Calculated properties

| Compound | Space group | Case | Method | Remark | Result | observed |
|---|---|---|---|---|---|---|
| Heusler MnCu$_2$In | - | - | r2SCAN+rVV10 | - | D(E) averaged from about 0.2 eV below to about 0.2 eV above E$_F$ 0.328 states/eV per atom; Fermi velocity averaged over the Fermi surface 8.371 10⁵ m/s; spin polarisation of the electronic states near the Fermi level -19.84 %; maximum local spin moment 4.040 μ_B | - |
| La$_2$Cr$_2$CSi$_2$ | I4/mmm | - | SevenNet-0 (machine-learned potential) | - | incompressibility 55 GPa | - |
| MgHfBi | P4/nmm | (100) face, 4.3 Å thick film | HISS+SOC | - | D(E) averaged from about 0.2 eV below to about 0.2 eV above E$_F$ 0.776 states/eV per atom | - |
| Mo$_6$PtNi | P4/mmm | - | hybrid DFT (HSE06) | - | D(E) averaged from about 0.4 eV below to about 0.4 eV above E$_F$ 0.680 states/eV per atom | - |
| Pd$_2$Ga$_2$Al | - | thin film exposing the (10-10) face, ca. 11 Å thick, in the ordered crystal's own setting, outermost Ga sites occupied by Sn | HSEsol | - | computed energy band gap 0.00 eV | - |
| Nb$_2$Mo$_3$S$_7$Se$_3$ | - | neutral $\mathrm{Nb_{Se}}$ center (site 2 of 3) in a sheet, relative to the pure elements, supercell of 30 atoms | DFT (PBEsol) | - | E$_{form}$ 3.12 eV | - |
| ordered Mg$_{0.4}$Cd$_{0.6}$S$_{0.2}$Te$_{0.8}$ | Cm | (010) face, 4.5 Å thick film | DFT (r2SCAN) | - | E$_{vac}$ − E$_{CBM}$ 3.15 eV | - |
| In$_2$Ga$_3$Al$_2$Sb$_7$ | Imm2 | neutral $\mathrm{V_{Ga}}$ center (site 1 of 3), periodic cell with 28 atoms | hybrid DFT (HSE06) | doubtful | computed widest band gap in the vicinity of the Fermi level 0.490 eV | - |
| ScO$_2$ | C2/m | - | DFT (PBEsol) | - | atomic volume 10.4 Å³ per atom | - |
| TaNbFe2B2 | Amm2 | neutral Nb vacancy, 30-atom cell, from the pure elements | hybrid DFT (HSE06) | doubtful: it includes the strain energy of another functional's geometry | E$_{form}$ 4.21 eV | - |
| Sc$_2$SbTe | R3m | neutral $\mathrm{Sc_{Te}}$ center, periodic cell with 28 atoms | DFT (r2SCAN) | - | average outward displacement of the defect's nearest neighbors 0.188 angstrom; largest atomic shift in the host crystal 0.387 angstrom | - |
| Ba2PtPd3Ga4 | C222 | Cd substituting for Pd (5-fold site), 1 in 9 | PET-OMat-S (machine-learned potential) | - | substitution energy E$_{sub}$ 1.01 eV | - |
| hexagonal perovskite Ba$_5$Ta$_4$O$_{15}$ | - | $\mathrm{Ir_{Ta}}$ center (3-fold site), 1-in-4 replacement | PBE0 | doubtful: the run may have ended in a false, metastable or unconverged electronic or spin state | computed widest band gap in the vicinity of the Fermi level 1.474 eV; computed E$_{gap}$ (HOMO-LUMO) 0.000 eV | Ba5Ta4O15 (P-3m1): optical gap 4.06 eV (undoped) |
| Sr6LiMgIn4 | C2/m | - | DFT (PBEsol) | - | atomic volume 32.8 Å³ per atom | - |
| Y3AgZn2 | P4/mmm | - | PET-MAD-S 1.6 (machine-learned potential) | - | atomic volume 23.1 Å³ per atom | - |
| ordered GaTe$_{0.375}$Se$_{0.625}$ | Cm | neutral $\mathrm{V_{Se}}$ center (site 3 of 5), relative to the pure elements, supercell of 32 atoms | rVV10 | - | E$_{form}$ 2.76 eV | - |
| Sc3Hf3MnTe2 | P-62m | - | rVV10 | - | computed energy band gap 0.00 eV | - |
| InSbTe$_2$ | - | two-dimensional crystal | v2-sregTM | - | work function 3.95 eV | - |
| KAg$_3$Te$_2$ | C2/m | (110) face, 8.6 Å thick film | TM | doubtful: it includes the strain energy of another functional's geometry | surface energy σ 0.37 J/m2 | - |
| La$_2$Cu$_2$O$_5$ | Pbam | (010) face, 10.4 Å thick film | hybrid DFT (HSE06) | - | D(E) averaged from about 0.2 eV below to about 0.2 eV above E$_F$ 0.195 states/eV per atom | - |
| Cd4ZnS3Se2 | Cm | neutral Se vacancy (next to 4 Cd), 30-atom cell | DD-RSH-CAM | - | computed widest band gap in the vicinity of the Fermi level 2.617 eV; computed E$_{gap}$ (HOMO-LUMO) 2.617 eV | - |
| RhTeBr | P21/m | sheet, 2 layers | HSE06+D3 | - | computed energy band gap 1.17 eV | - |
| RaMg$_2$S$_3$ | Immm | (010) face, 13.0 Å thick film | hybrid DFT (HSE06) | - | computed energy band gap 3.09 eV | - |
| LaMn$_2$GeSi | I4mm | (100) face, 6.0 Å thick film | DFT (r2SCAN) | - | magnetic moment 1.58 Bohr magnetons per atom | - |
| Pt$_3$S$_2$Se$_2$Te$_2$ | P3m1 | $\mathrm{P_{S}}$ center (site 2 of 2), 1-in-8 replacement | r2SCAN+SOC | doubtful: it includes the strain energy of another functional's geometry | substitution energy E$_{sub}$ 0.10 eV | - |
| Mg7TiH16 | Fm-3m | neutral Mg vacancy (site 1 of 2), 24-atom cell, from the pure elements | DFT (r2SCAN) | - | E$_{form}$ 1.98 eV | - |
| ordered Sc$_{0.4}$In$_{0.4}$Ga$_{0.2}$N | R-3m | neutral $\mathrm{Ga_{Sc}}$ center, periodic cell with 30 atoms | hybrid DFT (HSE06) | - | average outward displacement of the defect's nearest neighbors -0.055 angstrom; largest atomic shift in the host crystal 0.073 angstrom | - |
| tetragonal LaVO4 | I41/amd | Li substituting for V, 1 in 6 | hybrid DFT (HSE06) | - | computed E$_{gap}$ (HOMO-LUMO) 2.338 eV; total magnetization of the cell 4 μ_B; maximum local spin moment 0.733 μ_B | - |
| ordered ZnS$_{0.8}$Te$_{0.2}$ | I-4 | - | BEEF-vdW | doubtful: it includes the strain energy of another functional's geometry | formation energy -0.76 eV atom⁻¹ | - |
| Ba$_2$SrRuO$_6$ | R-3 | $\mathrm{N_{O}}$ center, 1-in-24 replacement | DFT (r2SCAN) | not the ground state | D(E) averaged from about 0.4 eV below to about 0.4 eV above E$_F$ 0.296 states/eV per atom; spin polarisation of the electronic states near the Fermi level 94.09 %; total magnetization of the cell 7 μ_B; maximum local spin moment 1.257 μ_B | - |
| AuCu2In | I-4m2 | Ag substituting for Au, 1 in 9 | hybrid DFT (HSE06) | - | D(E) averaged from about 0.4 eV below to about 0.4 eV above E$_F$ 0.240 states/eV per atom | - |
| Ca$_3$CrN$_3$ | Cmcm | (001) face, 5.0 Å thick film | DFT (r2SCAN) | - | magnetic moment 0.14 Bohr magnetons per atom | - |